First-principles data

low quartz (SiO2), Li-C pair (Li_i–C_Si), charge 0, C1 symmetry, local vibrational mode: the 2nd highest of 3, mainly a stretch of O-C, in a phonon gap / RPBE at r²SCAN's lattice (remark: its lab check passed, but had no case like this) / harmonic frequency: 958 cm^-1
pristine Si(100) in the p(2×2) asymmetric-dimer structure, band of the antisymmetric deformation of CH3 bonded to N (4 modes per cell) at the reacting site after the step SiMe3(NMe2) → SiMe3* + NMe2*, in-plane cell area of 1.2 nm² / rev-vdW-DF2 (remark: the product may have lower forms) / harmonic band position averaged over modes with intensities as weights: 1429 cm^-1
(0001) surface of β-Si3N4 bearing 6.0 NH2 and 6.0 NH per square nanometer, band of the Si-N stretch of NH2 bonded to Si (mixed with the motion of the slab's own bonds; one mode per cell) at the reacting site before the step Mo(CO)6 → Mo(CO)5* + CO, in-plane cell area of 1.5 nm² / PBEsol (remark: such values missed their lab check in r2SCAN+rVV10) / harmonic vibrational frequency: 828 cm^-1
(0001)-oriented α-Al2O3 with a hydroxylated surface (15.3 bridging OH sites/nm²), band of the O-H stretch of OH bonded to two Al (the lower in wavenumber of 2 such; one mode per cell) at the reacting site before the step O-H* + SiH3(NSi2H6) → O-SiH3* + disilazane, in-plane cell area of 1.4 nm² / rev-vdW-DF2 (remark: such values missed their lab check in r2SCAN+rVV10) / harmonic vibrational frequency: 3672 cm^-1
gaseous [LiBr]2, name: lithium bromide dimer / ωB97X-D3(BJ) / ω_harm (mode 1 of 6, numbered by increasing wavenumber): 138 cm^-1 / ω_harm (mode 2 of 6, numbered by increasing wavenumber): 152 cm^-1 / ω_harm (mode 3 of 6, numbered by increasing wavenumber): 349 cm^-1 / ω_harm (mode 4 of 6, numbered by increasing wavenumber): 445 cm^-1 / ω_harm (mode 5 of 6, numbered by increasing wavenumber): 446 cm^-1 / ω_harm (mode 6 of 6, numbered by increasing wavenumber): 511 cm^-1
gaseous RuHF⁻, quartet, anion of: fluorohydridoruthenium / ωB97X-D3(BJ) / ω_harm (mode 1 of 4, numbered by increasing wavenumber): 278 cm^-1 / ω_harm (mode 2 of 4, numbered by increasing wavenumber): 280 cm^-1 / ω_harm (mode 3 of 4, numbered by increasing wavenumber): 470 cm^-1 / ω_harm (mode 4 of 4, numbered by increasing wavenumber): 1682 cm^-1
hexagonal La2O3 (P-3m1), interstitial H atom (H_i), charge +1, Cs symmetry, local vibrational mode: the 2nd highest of 3, a bend or wag of H across its bond to O / HSE06 at r²SCAN's lattice (remark: the structure may be metastable in r2SCAN) / harmonic frequency: 1140 cm^-1
zinc-blende SiGe, O-F pair (O_i–F_i), an ordered alloy, charge -1, Cs symmetry, local vibrational mode: the 5th highest of 7 found about its light atoms, in a phonon gap / r2SCAN (remark: its lab check passed, but had no case like this; the defect has a further local mode, which wasn't calculated) / harmonic frequency: 280 cm^-1 / harmonic LVM frequency ω with one ³⁰Si instead of ²⁸Si at a distance of 1.63 Å from the defect O atom: 277 cm^-1